Compound	Symmetry	Case	Method	Remark	Result
palladium (111) surface, bare before adsorption, with 11.4 × 10¹⁴ Br atoms/cm² adsorbed	-	cell area 0.79 nm²	RPBE//r²SCAN+rVV10	a rebuilt layer, which a real surface needn't reach; its electronic state is in doubt; r2SCAN+rVV10 missed its lab check on level shifts; r2SCAN+rVV10's magnetism here may be an artefact	work function (WF) 5.37 eV; work-function difference, modified minus unmodified surface 0.34 eV
titanium disilicide	#63	free-standing (010) slab, 2.93 nm thick,, atomic layers: 21, termination: Si on Ti (both surfaces), as-cut outer layer spacing: 1.99 Å	PBEsol on rescaled r²SCAN geometries	this method missed its lab check on elements' work functions	WF 5.18 eV
tantalum nitride	#187	free-standing (0001) slab, 1.3 nm thick,, 9 atomic layers thick, Ta-terminated top and bottom, top side covered with 6.7 ordered O adatoms per nm²	DFT-r2SCAN	this method missed its lab check on elements' work functions	average work function of the top and bottom surfaces 5.23 eV
CH<sub>3</sub>C-covered Al/Ru-terminated RuAl(110)	-	A = 1.01 nm²	rev-vdW-DF2	-	surface work function at 5.9 adsorbates/nm² 3.54 eV; mean net charge per adsorbate from Bader analysis, coverage 5.9 per nm² -0.62 e; surface work function at 6.9 adsorbates/nm² 3.42 eV; mean net charge per adsorbate from Bader analysis, coverage 6.9 per nm² -0.63 e; surface work function at 7.9 adsorbates/nm² 3.29 eV; mean net charge per adsorbate from Bader analysis, coverage 7.9 per nm² -0.64 e